{"formula": "La4AsPSe2", "sg": "C2", "xc": "r2SCAN+SOC", "remark": "doubtful: it includes the strain energy of another functional's geometry", "mixing enthalpy with respect to C2/c La₂AsSe and C2/c La₂PSe [meV atom⁻¹]": 1.727}